Calculated properties

Fm-3m Al(100) on Pa-3 RuTe2(100) by r2SCAN+rVV10 with HSE06 band edges (remark: this method failed a lab check: a barrier's change between two metals on one substrate) => φBn -0.468 eV, φBp 1.17 eV